r2SCAN on HSE06 geometries run on 4H-SiC (space group P63mc), interstitial N next to interstitial O, 4H polytype, charge +2, spin 1/2, about Cs symmetry, nucleus: C with 1 N at 1.39 Å and 3 Si at 1.85 to 1.97 Å, 1.39 Å from the atom with the most spin (remark: in a test radical the isotropic part was over 25% off the all-electron value) finished: A_iso(¹³C) = -4.67 MHz, b(¹³C) (where A∥ = a + 2b) = 11.1 MHz
PBEsol on HSE06 geometries run on C (space group Fd-3m, cubic), vacancy–O defect pair (V_C–O_C), charge 0, spin 1, about C3v symmetry, nucleus: C with 4 C at 1.49 to 1.55 Å, 1.49 Å from the atom with the most spin, mean of 3 alike finished: A_iso(¹³C) = -7.47 MHz, b(¹³C) (where A∥ = a + 2b) = 0.69 MHz, Voronoi spin population of the atom = 0.000 electrons